| Compound | Space group | Case | Method | Remark | Result |
|---|---|---|---|---|---|
| rhombohedral GeTe | - | under +3.6% shear between [11-20] and [1-100] | DFT (LDA) | - | E_strain 4.675 meV per atom; shear stress component 1.587 GPa |
| tetragonal ordered Mg0.5Cd0.5S | P-4m2, no. 115 | biaxial ε_∥ = -2.4%, (001) plane | PET-OMat-S+D3(BJ) (machine-learned potential) | - | E_strain 4.206 meV per atom; half-trace of the in-plane stress tensor (compression negative) -1.204 GPa |
| rutile SnO2 | - | [001] axis strained uniaxially by +2.4% | mBEEF | - | E_strain 6.884 meV per atom; uniaxial normal stress (compression negative) 8.606 GPa |
| rhombohedral ordered GaSe0.5S0.5 | R3m, no. 160 | biaxial ε_∥ = +2%, (0001) plane | r2SCAN+D3(BJ) | - | E_strain 7.046 meV per atom; half-trace of the in-plane stress tensor (compression negative) 2.488 GPa |
| monoclinic PtCl3I | C2/m, no. 12 | biaxial ε_∥ = -2.4%, (001) plane | PET-MAD-S 1.6+D3(BJ) (machine-learned potential) | doubtful | E_strain 5.011 meV per atom; half-trace of the in-plane stress tensor (compression negative) -1.302 GPa |
| tetragonal ordered PbS0.2Se0.6Te0.2 | I4mm, no. 107 | uniaxially strained by -2.25% along [001], zero transverse strain | DFT-r2SCAN | - | E_strain 3.076 meV per atom; uniaxial normal stress (compression negative) -1.584 GPa |
| orthorhombic ordered Ge0.3Si0.7 | Imm2, no. 44 | [010] axis strained uniaxially by +0.5% | Tersoff (force field) | - | E_strain 0.228 meV per atom; uniaxial normal stress (compression negative) 0.712 GPa |
| rhombohedral HfSn2Se6 | R-3, no. 148 | [11-20] axis strained uniaxially by +1.2% | r2SCAN+D3(BJ) | - | E_strain 1.055 meV per atom; uniaxial normal stress (compression negative) 1.069 GPa |